DFT results

1. Zn/La co-doped SrZrO3 perovskite (1 Zn replacing Zr and 2 La replacing Sr per 8 f.u.), most favorable arrangement found, cell and ions relaxed, space group P1, pseudo-cubic axes with a ≤ b ≤ c, monodomain fixed-strain response at 0 K: r²SCAN+rVV10 with PBEsol's Born charges and ε∞ (remark: not checked against measurements; the cell is polar, so this may be a frozen ferroelectric's response) effective k value along a over ±1 MV/cm 32.7, P(1 MV/cm) − P(0) along a in the stiffer sense 2.80 μC cm⁻², ESD at 1 MV/cm along a (stiffer bias polarity) 1.39 J/cm³, dielectric polarisation induced along a by a 1 MV cm⁻¹ field in the higher-permittivity sense 2.81 μC cm⁻², capacitive energy density at an a-axis electric field of 1 MV/cm with the softer polarity 1.40 J/cm³
2. single chromium adatom on a bare TaC(100) surface: RPBE (remark: the same calculation in r2SCAN+rVV10 missed its lab check on metal adatoms) E_ads (vs. isolated atom, negative = bound) -1.595 eV
3. supported Mg_4 cluster on bare θ-TaN(0001), Ta-terminated, lowest-energy structure found, unreacted with the surface: PBEsol (remark: the same calculation in r2SCAN+rVV10 missed its lab check) energy gain per atom on clustering of isolated adatoms (positive if clustering is favourable) -0.08 eV, detachment energy of one atom to an isolated adatom -0.11 eV, E_f/atom, referenced to the bulk metal -0.61 eV, binding energy per atom relative to free atoms (positive = bound) 2.33 eV, binding energy relative to separate adsorbed clusters of 2 and 2 atoms (positive if bound) -0.05 eV
4. diamond cubic Si (Fd-3m), Pt–S complex (Pt_{Si}–S_{Si}), charge -1, spin 1/2, about Cs symmetry, nucleus: Si with 4 Si at 2.36 to 2.37 Å, 5.96 Å from the atom with the most spin, mean of 2 alike: PBEsol on HSE06 geometries (remark: this charge is never the stable one) atomic spin population (Voronoi partitioning) 0.029 electrons